According to LAK on r2SCAN geometries, an O atom (bonded to 2 In and 2 Zn; 3.39 Å from the defect) at an O vacancy (charge 0; the missing O was bonded to 3 In; nearest metals In at 1.8 Å, In at 1.9 Å, In at 2.3 Å, Ga at 3.2 Å and Zn at 3.6 Å) in amorphous InGaZnO4 of low density (4.75 g/cm³) (remark: such values missed their lab check; a learned potential made the glass) has a C_Q(¹⁷O) of -2.71 MHz.
According to r2SCAN meta-GGA, an O atom (bonded to 1 Ga and 3 Zn; 2.86 Å from the defect) at interstitial H (charge -1; as H on metal; nearest metals Zn at 1.6 Å, Zn at 1.7 Å, Zn at 2.9 Å, Ga at 3.0 Å and Zn at 3.2 Å) in amorphous Ga-Zn oxide (Ga:Zn = 1:2) (remark: such values missed their lab check; a learned potential made the glass; usually not the lowest form at this charge) has a C_Q(¹⁷O) of -1.94 MHz and a quadrupolar asymmetry of 0.38.
According to r2SCAN meta-GGA, an O atom (bonded to 1 Ga and 2 Zn at 1.82 to 1.94 Å) in amorphous mixed oxide of indium, gallium and zinc in the atomic proportions 1:1:4 (melt-quench model no. 4, without defects) (remark: such values missed their lab check; a learned potential made the glass) has a C_Q(¹⁷O) of 5.49 MHz and a quadrupolar asymmetry of 0.70.
At the r2SCAN meta-GGA level, an O atom (bonded to 2 In and 1 Zn; 2.97 Å from the defect) at an O vacancy (charge 0; the missing O was bonded to 1 In, 1 Ga and 1 Zn; nearest metals Ga at 1.5 Å, Zn at 1.6 Å, In at 2.1 Å, In at 3.2 Å and In at 3.4 Å) in amorphous mixed oxide of indium, gallium and zinc in the atomic proportions 4:2:3 (remark: such values missed their lab check; a learned potential made the glass) shows a C_Q(¹⁷O) of 3.35 MHz and a quadrupolar asymmetry of 0.77.
At the r2SCAN meta-GGA level, an O atom (bonded to 2 In and 1 Ga; 2.57 Å from the defect) at interstitial H (charge +1; as a hydroxyl; nearest metals Zn at 2.4 Å, Ga at 2.5 Å, In at 2.7 Å, Zn at 2.8 Å and Ga at 3.1 Å) in amorphous mixed oxide of indium, gallium and zinc in the atomic proportions 2:1:1 (remark: such values missed their lab check; a learned potential made the glass) shows a C_Q(¹⁷O) of 3.41 MHz and a quadrupolar asymmetry of 0.50.
According to HSE06 on r2SCAN geometries, an O atom (of a hydroxyl; neighbours Zn at 2.06 Å (which has 5 O), In at 2.17 Å (6 O), In at 2.39 Å (5 O); H at 1.015 Å; 1.01 Å from the defect) at interstitial H (charge -1; as a hydroxyl; nearest metals Zn at 2.4 Å, In at 2.6 Å, In at 2.7 Å, In at 2.7 Å and In at 2.8 Å) in amorphous mixed oxide of indium, gallium and zinc in the atomic proportions 5:1:3 (remark: such values missed their lab check; a learned potential made the glass; it may ionize in a larger cell; metals trap two of the electrons, and in HSE06 such forms are almost never as stable as charge +1) has a C_Q(¹⁷O) of -3.11 MHz and a quadrupolar asymmetry of 0.66.
At the HSE06 on r2SCAN geometries level, an O atom (bonded to 1 In, 1 Ga and 1 Zn; 3.50 Å from the defect) at an O vacancy holding two H (charge 0; as two H on metals; the missing O was bonded to 2 In and 2 Zn; nearest metals In at 2.2 Å, In at 2.2 Å, Zn at 2.6 Å, Zn at 3.1 Å and In at 3.7 Å) in amorphous mixed oxide of indium, gallium and zinc in the atomic proportions 2:1:2 (remark: such values missed their lab check; a learned potential made the glass) shows a C_Q(¹⁷O) of 4.29 MHz.
At the LAK on r2SCAN geometries level, an O atom (bonded to 3 In and 1 Ga at 2.00 to 2.27 Å) in In-Ga-O in the amorphous phase (In:Ga at. ratio 2:1) (melt-quench model no. 2, without defects) (remark: such values missed their lab check; a learned potential made the glass) shows a C_Q(¹⁷O) of -1.78 MHz.
According to HSE06 on r2SCAN geometries, an O atom (bonded to 3 In and 1 Zn at 2.06 to 2.17 Å) in In-Zn-O in the amorphous phase (In:Zn at. ratio 2:1) (melt-quench model no. 1, without defects) (remark: such values missed their lab check; a learned potential made the glass) has a C_Q(¹⁷O) of 1.01 MHz.
At the LAK on r2SCAN geometries level, an O atom (bonded to 1 In and 3 Zn; 3.23 Å from the defect) at an O vacancy holding one H (charge -1; as H on metal; the missing O was bonded to 3 In and 1 Zn; nearest metals In at 1.7 Å, In at 2.3 Å, In at 2.5 Å, In at 2.5 Å and Zn at 3.5 Å) in amorphous In-Zn oxide (In:Zn = 1:1) (remark: such values missed their lab check; a learned potential made the glass; it may ionize in a larger cell; metals trap two of the electrons, and in HSE06 such forms are almost never as stable as charge +1) shows a C_Q(¹⁷O) of 2.97 MHz.
According to r2SCAN meta-GGA, an O atom (bonded to 1 In and 3 Zn; 2.64 Å from the defect) at an O vacancy (charge 0; the missing O was bonded to 1 Ga and 3 Zn; nearest metals Zn at 1.4 Å, Zn at 1.6 Å, Zn at 2.0 Å, Ga at 2.5 Å and Zn at 2.9 Å) in amorphous mixed oxide of indium, gallium and zinc in the atomic proportions 1:3:6 (remark: such values missed their lab check; a learned potential made the glass; the sign means little, as η is near 1) has a C_Q(¹⁷O) of -1.17 MHz and a quadrupolar asymmetry of 0.91.
According to r2SCAN meta-GGA, an O atom (bonded to 4 In; 2.89 Å from the defect) at an O vacancy (charge +2; the missing O was bonded to 3 In; nearest metals In at 2.1 Å, In at 2.5 Å, In at 3.3 Å, In at 3.4 Å and In at 3.5 Å) in In₂O₃ (amorphous) (remark: such values missed their lab check; a learned potential made the glass; includes a lasting rearrangement of the glass) has a C_Q(¹⁷O) of -4.00 MHz and a quadrupolar asymmetry of 0.04.
At the HSE06 on r2SCAN geometries level, an O atom (bonded to 2 In, 1 Ga and 1 Zn at 1.95 to 2.35 Å) in amorphous In-Ga-Zn oxide (In:Ga:Zn = 3:1:1) (defect-free, quenched sample 2) (remark: such values missed their lab check; a learned potential made the glass; the sign means little, as η is near 1) shows a C_Q(¹⁷O) of 1.97 MHz.
According to HSE06 on r2SCAN geometries, an O atom (bonded to 2 In and 2 Ga at 1.92 to 2.29 Å) in In-Ga-O in the amorphous phase (In:Ga at. ratio 1:2) (melt-quench model no. 1, without defects) (remark: such values missed their lab check; a learned potential made the glass) has a C_Q(¹⁷O) of 2.77 MHz.
According to LAK on r2SCAN geometries, an O atom (bonded to 3 Ga; 2.57 Å from the defect) at an O vacancy holding two H (charge +2; as one H on metal and a hydroxyl; the missing O was bonded to 3 Ga; nearest metals Ga at 1.6 Å, Ga at 2.0 Å, Ga at 2.7 Å, Ga at 3.4 Å and Ga at 3.4 Å) in Ga-Zn-O in the amorphous phase (Ga:Zn at. ratio 2:1) (remark: such values missed their lab check; a learned potential made the glass; includes a lasting rearrangement of the glass) has a C_Q(¹⁷O) of 5.36 MHz.
At the r2SCAN meta-GGA level, an O atom (bonded to 1 In and 2 Zn; 2.90 Å from the defect) at an O vacancy holding one H (charge +1; as H on metal; the missing O was bonded to 1 In and 3 Zn; nearest metals Zn at 2.0 Å, Zn at 2.0 Å, In at 2.4 Å, Zn at 2.4 Å and Zn at 3.2 Å) in In-Zn-O in the amorphous phase (In:Zn at. ratio 1:3) (remark: such values missed their lab check; a learned potential made the glass) shows a C_Q(¹⁷O) of 3.91 MHz and a quadrupolar asymmetry of 0.61.
According to HSE06 on r2SCAN geometries, an O atom (bonded to 3 Ga; 3.23 Å from the defect) at an O vacancy holding one H (charge -1; as H on metal; the missing O was bonded to 1 In and 2 Ga; nearest metals Ga at 1.9 Å, Ga at 2.0 Å, In at 2.2 Å, In at 3.1 Å and Ga at 3.2 Å) in amorphous In-Ga oxide (In:Ga = 1:1) (remark: such values missed their lab check; a learned potential made the glass; it may ionize in a larger cell; metals trap two of the electrons, and in HSE06 such forms are almost never as stable as charge +1) has a C_Q(¹⁷O) of 5.67 MHz.
At the LAK on r2SCAN geometries level, an O atom (bonded to 3 Ga; 3.40 Å from the defect) at an O vacancy holding one H (charge +1; as H on metal; the missing O was bonded to 3 Ga; nearest metals Ga at 1.9 Å, Ga at 2.2 Å, Ga at 2.3 Å, Ga at 3.3 Å and Ga at 3.7 Å) in Ga₂O₃ (amorphous) (remark: such values missed their lab check; a learned potential made the glass) shows a C_Q(¹⁷O) of 4.61 MHz.
According to HSE06 on r2SCAN geometries, an O atom (bonded to 3 In at 2.06 to 2.11 Å) (the lower in coupling of 2 such) in In-Ga-O in the amorphous phase (In:Ga at. ratio 3:1) (melt-quench model no. 2, without defects) (remark: such values missed their lab check; a learned potential made the glass) has a C_Q(¹⁷O) of 5.41 MHz.
At the LAK on r2SCAN geometries level, an O atom (bonded to 1 In, 1 Ga and 2 Zn; to 1 Ga and 2 Zn without the defect; 3.72 Å from the defect) at interstitial H (charge +1; as a hydroxyl; nearest metals Zn at 2.3 Å, Zn at 2.6 Å, Zn at 2.6 Å, In at 2.7 Å and In at 2.8 Å) in amorphous In-Ga-Zn oxide (In:Ga:Zn = 1:1:2) (remark: such values missed their lab check; a learned potential made the glass) shows a C_Q(¹⁷O) of -2.60 MHz.
At the r2SCAN meta-GGA level, an O atom (bonded to 3 Ga at 1.84 to 1.93 Å) in In-Ga-O in the amorphous phase (In:Ga at. ratio 1:5) (melt-quench model no. 2, without defects) (remark: such values missed their lab check; a learned potential made the glass) shows a C_Q(¹⁷O) of 6.03 MHz and a quadrupolar asymmetry of 0.14.
At the LAK on r2SCAN geometries level, an O atom (bonded to 3 In and 1 Zn at 2.09 to 2.28 Å) in amorphous mixed oxide of indium, gallium and zinc in the atomic proportions 5:1:6 (melt-quench model no. 3, without defects) (remark: such values missed their lab check; a learned potential made the glass) shows a C_Q(¹⁷O) of -1.19 MHz.
According to r2SCAN meta-GGA, an O atom (bonded to 1 In, 1 Ga and 1 Zn at 1.84 to 2.00 Å) in amorphous mixed oxide of indium, gallium and zinc in the atomic proportions 3:2:1 (melt-quench model no. 1, without defects) (remark: such values missed their lab check; a learned potential made the glass) has a C_Q(¹⁷O) of 5.44 MHz and a quadrupolar asymmetry of 0.22.